At the PET-OMat-S (machine-learned potential) level, tetragonal Hf₂Ir₂Co₂SnAl (space group P-4m2, No. 115) shows an elastic constant C44 of 94.62 GPa, a Poisson's ratio (Voigt–Reuss–Hill average) of 0.310, a longitudinal sound velocity v_l (polycrystalline) of 4.632 km/s, an isotropic aggregate V_S of 2.428 km/s and a Debye temperature derived from elastic moduli of 322.2 K.